formula  system  functional  remark  distance from O to its nearest bonded Zr neighbour [Å]  d_max(O–Zr) [Å]  bond length between surface O and adsorbate Si [Å]  length of the hydrogen bond accepted from oxygen, measured between H and the acceptor [Å]
surface-hydroxylated m-ZrO2(001) (7.5 OH_br/nm²)  surface O atom (bonded to 2 Zr, and to Si of the adsorbate; accepting an H bond from O; 0.1 Å below the adsorbate-free surface's top heavy atom) beside reacted SiMe3Cl (split into C3H9Si (on O) and Cl (on Zr)), surface coverage 0.93 nm⁻²  r2SCAN+rVV10  other products may be lower  2.11  2.25  1.70  2.29